Computed values

r2SCAN predicts that Sr3Hf2SnO9 (P4/mmm) has a volume of 14 Å³/atom.
PBEsol predicts that B1 In1 P2 (P-4m2) has a volume of 18 Å³/atom.